Computed values

Calculations on W2P3 (space group P6_3/mmc, No. 194) with HSE06+D3(BJ) (remark: without LO-TO splitting) yield a highest zone-center phonon frequency of 433 cm⁻¹.